First-principles data

| compound | case | functional | remark | result |
|---|---|---|---|---|
| thermal ALD Rh on Rh(111), pulse sequence [RhCl(CO)2]2 → B2H6 | doses: 10 Pa for 2 s then 100 Pa for 10 s, with 5 s purges | a mean-field microkinetic model on rev-vdW-DF2 (worse than guessing on published processes) | this model missed its lab check; the model has no sink for the precursor's carbon, so any that stays limits growth; saturation is unsure, as dense layers rebuild the surface; the film may be impure | ALD window lower temperature limit, 50–400 °C scan 150 °C |
| thermal MoSi2 ALD on Si-terminated hexagonal MoSi2(10-11) using a MoF6/Si2H6 pulse sequence | doses: 10 Pa for 2 s then 100 Pa for 10 s, with 5 s purges | a mean-field microkinetic model on rev-vdW-DF2 (worse than guessing on published processes) | this model missed its lab check; some by-products' volatility is assumed; saturation is unsure, as dense layers rebuild the surface; a dose's limit may be the assumed depth at some temperatures | ALD window lower temperature limit, 50–400 °C scan 75 °C; upper temperature limit of the ALD window (scanned from 50 to 400 °C) 400 °C |